Relaxed structures from a DFT study of S on Zn's site at the S core of the 30° Shockley partial in ZnS (F-43m)

They can include metastable forms and reference structures, such as a clean host or a free molecule. Learned potentials proposed many of the starting structures, and made any amorphous part.

The defect in the dipole's cell (S289Zn287, charge -1, net moment 1 μB), relaxed in r2SCAN:
576
Lattice="20.4859 -18.6917 0.9476 19.2474 18.6917 -1.1336 0 0 15.2456" pbc="T T T"
Zn 12.666 9.669 -0.466
Zn 25.911 9.79 -0.511
S 12.688 12.031 -0.463
S 25.903 12.084 -0.461
S 21.562 5.839 -0.363
Zn 17.123 6.592 -0.369
Zn 23.74 6.65 -0.418
S 17.105 8.931 -0.399
S 23.719 8.963 -0.431
Zn 19.307 9.715 -0.389
S 19.312 12.049 -0.367
Zn 14.908 12.792 -0.386
Zn 21.523 12.849 -0.388
Zn 21.622 3.514 -0.282
S 21.539 15.178 -0.319
Zn 17.175 15.932 -0.291
S 24.033 -0.399 -0.083
Zn 19.622 0.39 -0.104
Zn 26.156 0.447 -0.108
S 15.395 -3.506 0.138
Zn 24.2 -2.739 0.104
S 28.75 -3.447 0.214
Zn 28.736 -5.836 0.302
S 13.257 -6.63 0.37
S 11.082 -9.7 0.488
Zn 30.988 -2.781 0.54
Zn 8.868 -5.729 0.602
S 35.435 -3.55 0.632
S 8.879 -3.484 0.721
Zn 4.52 -2.714 0.771
S 31.176 -0.403 0.812
S 37.759 -0.416 0.769
Zn 35.597 0.382 0.81
S 4.562 -0.371 0.889
Zn 2.405 0.408 0.935
Zn 8.759 0.29 1.049
S 35.737 2.709 0.99
S 10.76 -0.781 1.083
Zn 4.818 3.519 1.1
Zn 31.468 3.611 1.12
S 9.276 2.642 1.213
S 31.446 5.899 1.192
Zn 7.115 6.591 1.245
Zn 29.254 0.632 1.318
S 29.254 2.874 1.353
Zn 11.55 3.312 1.428
S 11.549 5.729 1.396
Zn 27.024 6.701 1.364
S 13.77 8.893 1.447
S 27.012 8.994 1.383
Zn 24.811 12.871 1.445
S 18.244 5.819 1.544
S 24.856 5.86 1.485
Zn 13.751 6.525 1.482
Zn 20.433 6.608 1.54
S 20.411 8.937 1.515
Zn 15.978 9.673 1.503
Zn 22.608 9.74 1.478
S 16.001 12.023 1.52
S 22.6 12.059 1.512
Zn 18.214 12.812 1.542
S 16.126 2.701 1.591
S 22.743 2.72 1.633
Zn 18.305 3.48 1.624
Zn 24.889 3.55 1.557
S 18.249 15.152 1.61
Zn 20.469 15.958 1.596
S 14.122 -0.417 1.77
S 20.744 -0.399 1.814
S 27.327 -0.385 1.826
Zn 16.28 0.35 1.775
Zn 22.9 0.397 1.805
S 23.066 -15.942 2.034
S 18.694 -3.503 1.982
S 25.361 -3.489 2.028
Zn 14.135 -2.781 2.006
Zn 20.868 -2.732 1.968
Zn 18.699 -15.171 2.066
S 18.758 -12.842 2.132
S 25.366 -12.824 2.116
Zn 20.966 -12.049 2.102
S 20.985 -9.715 2.116
Zn 23.189 -8.943 2.12
S 16.555 -6.613 2.139
S 23.187 -6.599 2.079
Zn 18.734 -5.829 2.077
Zn 25.389 -5.845 2.119
Zn 27.566 -2.754 2.082
Zn 14.409 -12.028 2.218
S 27.619 -9.735 2.185
Zn 16.577 -8.925 2.166
S 29.848 -6.616 2.224
S 12.053 -3.593 2.22
S 14.389 -9.729 2.254
Zn 29.836 -8.993 2.274
Zn 12.165 -5.814 2.312
Zn 9.97 -8.909 2.408
Zn 32.072 -5.893 2.386
S 32.108 -3.527 2.448
S 9.953 -6.63 2.469
Zn 34.349 -2.778 2.54
Zn 7.773 -2.75 2.569
S 5.529 -3.512 2.683
S 34.476 -0.429 2.705
Zn 32.349 0.428 2.741
Zn 38.864 0.392 2.685
S 1.296 -0.392 2.835
Zn 5.591 0.415 2.85
S 7.68 -0.421 2.931
Zn 34.692 3.527 2.905
S 32.477 2.734 3.009
S 5.893 2.755 3.015
Zn 8.175 3.433 3.103
Zn 30.35 6.688 3.114
S 8.208 5.808 3.159
S 10.451 8.906 3.244
Zn 28.118 3.646 3.271
S 28.143 5.927 3.259
Zn 10.442 6.525 3.284
Zn 12.663 9.665 3.345
Zn 25.906 9.776 3.296
S 12.686 12.028 3.349
S 25.891 12.077 3.345
S 12.747 2.66 3.38
S 14.902 5.793 3.398
S 21.556 5.833 3.448
Zn 17.101 6.57 3.441
Zn 23.735 6.644 3.393
S 17.095 8.914 3.412
S 23.713 8.958 3.38
Zn 19.298 9.704 3.421
S 19.305 12.039 3.446
Zn 14.906 12.79 3.426
Zn 21.514 12.841 3.423
S 19.445 2.713 3.543
S 26.011 2.746 3.468
Zn 14.942 3.439 3.468
Zn 21.614 3.507 3.529
S 21.522 15.17 3.501
Zn 17.173 15.932 3.522
S 17.436 -0.403 3.694
S 24.031 -0.403 3.726
Zn 12.971 0.319 3.695
Zn 19.596 0.381 3.695
Zn 26.155 0.443 3.702
Zn 21.984 -15.165 3.943
S 15.38 -3.511 3.929
S 22.013 -3.502 3.885
Zn 17.538 -2.736 3.872
Zn 24.2 -2.742 3.914
S 19.765 -15.964 3.966
S 22.055 -12.826 4.005
Zn 24.274 -12.056 4.022
Zn 17.677 -12.047 4.044
S 24.3 -9.708 4.03
Zn 19.876 -8.939 4.022
S 19.865 -6.609 3.984
S 26.525 -6.595 4.036
Zn 15.425 -5.819 4.045
Zn 22.055 -5.84 3.977
S 28.751 -3.448 4.025
S 10.931 -0.562 3.983
S 15.476 -12.85 4.113
S 17.681 -9.726 4.065
Zn 26.516 -8.959 4.083
Zn 28.736 -5.837 4.113
Zn 11.068 -2.83 4.138
Zn 13.29 -8.956 4.178
S 13.273 -6.671 4.194
S 11.079 -9.712 4.299
Zn 8.863 -5.828 4.378
S 35.433 -3.552 4.444
Zn 30.988 -2.782 4.352
S 8.828 -3.541 4.486
Zn 4.492 -2.713 4.595
S 31.177 -0.404 4.624
S 37.758 -0.416 4.584
Zn 35.595 0.382 4.623
S 4.507 -0.378 4.745
Zn 9.032 0.321 4.815
Zn 2.365 0.417 4.768
S 35.736 2.709 4.802
Zn 4.813 3.52 4.923
Zn 31.468 3.608 4.932
S 9.296 2.685 5.028
S 31.446 5.896 5.005
Zn 29.255 0.631 5.129
Zn 7.115 6.587 5.06
S 29.254 2.873 5.165
S 11.553 5.749 5.21
Zn 27.024 6.701 5.175
S 27.013 8.996 5.193
Zn 11.557 3.349 5.254
S 24.856 5.861 5.296
Zn 13.758 6.53 5.294
S 13.772 8.895 5.258
S 20.412 8.938 5.326
Zn 15.98 9.672 5.315
Zn 22.609 9.743 5.29
S 16.001 12.021 5.332
S 22.607 12.065 5.322
Zn 24.817 12.877 5.259
S 16.116 2.701 5.396
S 22.742 2.719 5.443
Zn 18.296 3.481 5.432
Zn 24.888 3.55 5.368
S 18.241 5.819 5.353
Zn 20.43 6.608 5.35
Zn 18.213 12.81 5.355
S 18.244 15.15 5.424
Zn 20.461 15.957 5.415
S 14.168 -0.423 5.622
S 20.737 -0.4 5.612
S 27.328 -0.386 5.635
Zn 16.307 0.359 5.593
Zn 22.895 0.396 5.61
S 18.693 -3.507 5.784
S 25.362 -3.491 5.838
Zn 14.247 -2.749 5.833
Zn 20.867 -2.732 5.774
S 23.058 -15.938 5.851
Zn 18.698 -15.171 5.878
S 18.758 -12.843 5.943
S 25.364 -12.823 5.933
Zn 20.965 -12.051 5.915
S 20.985 -9.716 5.927
Zn 23.189 -8.944 5.932
S 16.56 -6.618 5.946
S 23.188 -6.601 5.89
Zn 18.739 -5.833 5.886
Zn 25.389 -5.846 5.93
Zn 27.566 -2.755 5.892
Zn 14.412 -12.04 6.034
S 27.618 -9.737 5.997
Zn 16.581 -8.931 5.976
S 29.847 -6.618 6.036
S 14.396 -9.741 6.075
Zn 29.835 -8.995 6.084
Zn 12.168 -5.872 6.097
S 12.123 -3.595 6.09
Zn 9.975 -8.919 6.219
Zn 32.071 -5.893 6.197
S 9.954 -6.628 6.279
S 32.107 -3.527 6.26
Zn 34.347 -2.777 6.352
Zn 7.804 -2.696 6.404
S 5.571 -3.501 6.479
S 34.474 -0.429 6.518
Zn 38.853 0.395 6.506
S 7.806 -0.386 6.644
Zn 5.682 0.401 6.623
Zn 32.349 0.428 6.554
S 1.281 -0.394 6.666
Zn 34.692 3.525 6.72
S 5.912 2.75 6.824
S 32.477 2.735 6.823
Zn 8.188 3.432 6.929
Zn 30.352 6.693 6.927
S 8.213 5.81 6.974
Zn 28.12 3.65 7.082
S 28.144 5.932 7.07
Zn 10.443 6.533 7.101
S 10.452 8.912 7.056
Zn 25.909 9.78 7.11
S 12.759 2.662 7.194
S 14.909 5.798 7.211
Zn 23.737 6.648 7.204
S 17.1 8.919 7.223
S 23.717 8.963 7.19
Zn 12.665 9.667 7.156
Zn 19.303 9.709 7.233
S 12.687 12.03 7.16
S 25.898 12.083 7.156
Zn 14.907 12.791 7.237
Zn 21.523 12.847 7.236
S 19.448 2.717 7.349
S 26.013 2.749 7.278
Zn 14.948 3.442 7.282
Zn 21.616 3.511 7.339
S 21.559 5.837 7.258
Zn 17.107 6.574 7.253
S 19.313 12.044 7.256
S 21.545 15.176 7.306
Zn 17.171 15.932 7.336
S 17.462 -0.404 7.505
S 24.036 -0.401 7.53
Zn 12.99 0.307 7.52
Zn 19.616 0.386 7.505
Zn 26.158 0.446 7.51
S 10.925 -0.544 7.56
S 15.402 -3.523 7.748
S 22.016 -3.502 7.691
Zn 17.561 -2.733 7.683
Zn 24.202 -2.74 7.723
S 19.763 -15.962 7.78
Zn 21.982 -15.162 7.761
S 22.054 -12.824 7.82
Zn 24.272 -12.054 7.838
S 24.299 -9.706 7.843
Zn 19.878 -8.94 7.833
S 19.867 -6.611 7.794
S 26.524 -6.594 7.848
Zn 22.057 -5.839 7.788
S 28.75 -3.447 7.837
S 15.477 -12.852 7.931
Zn 17.678 -12.049 7.857
S 17.683 -9.728 7.877
Zn 26.515 -8.957 7.894
Zn 15.441 -5.835 7.856
Zn 28.735 -5.837 7.924
Zn 13.292 -8.951 7.99
S 13.273 -6.658 7.999
Zn 11.04 -2.744 8.016
S 11.081 -9.705 8.113
Zn 8.867 -5.825 8.204
Zn 30.987 -2.78 8.163
S 35.431 -3.551 8.256
S 8.835 -3.533 8.299
Zn 4.519 -2.707 8.397
S 31.175 -0.403 8.436
S 37.753 -0.417 8.402
Zn 35.592 0.382 8.438
S 4.563 -0.372 8.526
Zn 9.138 0.298 8.648
Zn 2.409 0.412 8.567
S 35.736 2.709 8.616
Zn 4.826 3.516 8.73
Zn 31.468 3.613 8.745
S 9.321 2.681 8.844
S 31.445 5.902 8.819
Zn 29.253 0.635 8.941
Zn 7.116 6.592 8.871
S 29.254 2.877 8.977
S 11.561 5.758 9.022
Zn 27.028 6.709 8.988
S 27.017 9.005 9.006
Zn 11.575 3.36 9.066
S 24.861 5.867 9.106
Zn 13.765 6.537 9.106
S 13.776 8.901 9.069
S 20.418 8.944 9.138
Zn 15.984 9.678 9.125
Zn 22.615 9.748 9.103
S 16.006 12.026 9.142
S 22.615 12.07 9.133
Zn 24.826 12.881 9.079
S 16.129 2.707 9.207
Zn 18.309 3.487 9.243
Zn 24.894 3.557 9.178
S 18.248 5.825 9.165
Zn 20.437 6.614 9.162
Zn 18.219 12.814 9.165
S 18.255 15.154 9.233
Zn 20.474 15.96 9.22
S 22.749 2.725 9.251
S 14.197 -0.425 9.418
S 20.764 -0.397 9.416
S 27.326 -0.383 9.448
Zn 16.332 0.368 9.397
Zn 22.916 0.402 9.419
S 18.709 -3.509 9.592
Zn 20.88 -2.73 9.584
S 23.07 -15.94 9.659
Zn 18.697 -15.169 9.693
S 25.368 -12.825 9.742
Zn 20.965 -12.048 9.729
S 20.985 -9.713 9.741
Zn 23.189 -8.941 9.745
S 23.187 -6.597 9.703
Zn 18.744 -5.834 9.697
Zn 25.389 -5.844 9.742
S 25.36 -3.487 9.65
Zn 27.565 -2.752 9.704
Zn 14.271 -2.747 9.655
S 18.758 -12.841 9.758
Zn 14.41 -12.03 9.847
S 27.618 -9.733 9.808
Zn 16.583 -8.935 9.788
S 16.565 -6.623 9.758
S 29.847 -6.614 9.847
S 14.392 -9.729 9.89
Zn 29.835 -8.99 9.896
Zn 12.173 -5.86 9.919
S 12.14 -3.581 9.876
Zn 9.978 -8.908 10.037
Zn 32.072 -5.891 10.008
S 9.959 -6.615 10.095
S 32.106 -3.525 10.072
Zn 34.347 -2.776 10.164
Zn 7.811 -2.685 10.238
S 5.582 -3.497 10.287
S 34.471 -0.428 10.331
Zn 38.87 0.394 10.312
S 7.841 -0.378 10.443
Zn 5.716 0.403 10.422
Zn 32.346 0.43 10.366
S 1.303 -0.391 10.463
Zn 34.691 3.529 10.531
S 32.477 2.737 10.633
S 5.925 2.753 10.633
Zn 8.199 3.438 10.732
Zn 30.352 6.705 10.741
S 8.217 5.816 10.783
Zn 28.121 3.656 10.895
S 28.146 5.937 10.882
Zn 10.447 6.54 10.911
S 10.454 8.918 10.867
Zn 25.917 9.793 10.927
S 12.777 2.666 11.006
S 14.916 5.804 11.022
Zn 23.745 6.656 11.016
S 17.104 8.925 11.034
S 23.724 8.971 11.003
Zn 12.667 9.673 10.966
Zn 19.307 9.713 11.045
S 12.689 12.034 10.97
S 25.908 12.095 10.973
Zn 14.909 12.794 11.047
Zn 21.527 12.85 11.048
S 26.014 2.753 11.09
Zn 14.965 3.448 11.095
Zn 21.63 3.521 11.149
S 21.567 5.846 11.069
Zn 17.113 6.581 11.064
S 19.316 12.048 11.067
S 21.549 15.179 11.114
Zn 17.176 15.934 11.143
S 19.464 2.726 11.159
S 10.952 -0.547 11.253
S 17.517 -0.4 11.288
S 24.035 -0.397 11.348
Zn 13.025 0.307 11.309
Zn 19.659 0.397 11.308
Zn 26.158 0.449 11.325
S 15.43 -3.527 11.548
S 22.014 -3.496 11.508
Zn 17.579 -2.73 11.492
Zn 24.201 -2.737 11.537
S 19.77 -15.963 11.59
Zn 21.989 -15.165 11.568
S 22.056 -12.826 11.63
Zn 24.275 -12.055 11.646
Zn 19.877 -8.935 11.647
S 19.865 -6.605 11.61
Zn 22.056 -5.835 11.602
S 28.749 -3.446 11.648
S 15.477 -12.848 11.741
Zn 17.678 -12.045 11.67
S 17.682 -9.724 11.692
S 24.3 -9.706 11.654
Zn 26.516 -8.955 11.706
S 26.524 -6.592 11.66
Zn 15.436 -5.835 11.666
Zn 28.735 -5.835 11.736
Zn 13.287 -8.921 11.806
S 13.265 -6.631 11.823
S 11.081 -9.694 11.929
Zn 11.099 -2.743 11.869
Zn 8.881 -5.799 12.036
Zn 30.987 -2.78 11.975
S 8.856 -3.51 12.116
S 35.435 -3.549 12.066
Zn 4.526 -2.708 12.21
S 31.174 -0.402 12.247
S 37.759 -0.415 12.206
Zn 35.597 0.383 12.246
S 4.578 -0.369 12.322
Zn 2.42 0.411 12.372
S 35.738 2.71 12.425
Zn 9.235 0.331 12.482
Zn 4.828 3.517 12.534
S 9.334 2.705 12.649
Zn 31.468 3.614 12.555
S 31.447 5.903 12.627
Zn 7.118 6.592 12.68
Zn 29.254 0.636 12.753
S 29.254 2.878 12.787
S 11.567 5.769 12.832
Zn 27.031 6.716 12.8
S 27.024 9.011 12.819
Zn 11.595 3.374 12.876
S 24.864 5.869 12.918
Zn 13.771 6.546 12.913
S 13.778 8.908 12.879
S 20.421 8.949 12.949
Zn 15.986 9.682 12.936
Zn 22.618 9.753 12.915
S 22.616 12.073 12.945
Zn 24.829 12.888 12.898
S 16.153 2.725 13.019
Zn 24.895 3.558 12.991
S 18.256 5.837 12.976
Zn 20.445 6.621 12.973
S 16.006 12.029 12.953
Zn 18.219 12.816 12.975
S 18.254 15.155 13.042
Zn 20.474 15.959 13.028
S 14.332 -0.438 13.129
S 22.749 2.727 13.066
Zn 18.329 3.503 13.052
S 20.751 -0.391 13.247
Zn 16.433 0.392 13.179
Zn 22.907 0.403 13.239
S 27.327 -0.383 13.26
S 18.7 -3.499 13.417
Zn 14.239 -2.779 13.439
Zn 20.873 -2.725 13.402
S 23.074 -15.941 13.469
Zn 18.7 -15.17 13.502
Zn 20.966 -12.048 13.538
S 23.187 -6.597 13.514
Zn 18.737 -5.826 13.512
S 25.36 -3.487 13.463
Zn 27.565 -2.752 13.516
S 18.759 -12.841 13.568
S 25.37 -12.825 13.552
S 20.985 -9.713 13.552
S 27.619 -9.733 13.62
Zn 16.58 -8.923 13.603
Zn 23.188 -8.941 13.555
S 16.559 -6.611 13.576
Zn 25.388 -5.843 13.554
Zn 14.409 -12.024 13.656
S 14.392 -9.725 13.696
Zn 29.837 -8.99 13.708
S 29.848 -6.614 13.659
Zn 12.16 -5.72 13.738
Zn 32.073 -5.891 13.82
S 12.128 -3.473 13.752
Zn 9.982 -8.872 13.852
S 9.968 -6.587 13.921
S 32.108 -3.525 13.883
Zn 34.349 -2.777 13.974
S 5.581 -3.491 14.098
Zn 7.853 -2.737 14.111
S 34.474 -0.428 14.14
Zn 38.87 0.393 14.119
S 7.826 -0.383 14.226
Zn 5.691 0.409 14.234
Zn 32.349 0.43 14.176
S 1.303 -0.391 14.265
Zn 34.692 3.529 14.34
S 11.109 -0.227 14.421
S 32.477 2.736 14.443
S 5.918 2.754 14.443
Zn 8.194 3.439 14.541
Zn 30.352 6.702 14.548
S 8.215 5.814 14.593
Zn 28.12 3.653 14.706
S 28.146 5.933 14.693
Zn 10.446 6.534 14.724
S 10.453 8.913 14.679
S 12.816 2.711 14.816
S 14.924 5.828 14.833
S 26.013 2.75 14.902
Zn 14.999 3.485 14.909
Zn 13.242 0.364 14.98
S 19.454 2.721 14.976
S 17.466 -0.394 15.144
S 22.014 -3.498 15.321
Zn 17.548 -2.729 15.314
S 19.769 -15.963 15.4
Zn 21.988 -15.165 15.376
S 22.056 -12.826 15.44
S 19.864 -6.606 15.42
Zn 22.054 -5.837 15.413
S 15.477 -12.849 15.549
Zn 24.274 -12.055 15.455
Zn 17.678 -12.044 15.48
S 17.681 -9.723 15.502
S 24.3 -9.706 15.464
Zn 26.516 -8.956 15.516
Zn 19.876 -8.935 15.457
S 26.525 -6.593 15.471
Zn 15.419 -5.814 15.484
Zn 13.284 -8.913 15.606
